formula  symmetry  method  lowest q = 0 optical phonon frequency ν_opt (minus sign if imaginary) [1/cm]
antiperovskite Sc3InN  Pm-3m  HSE06  155.8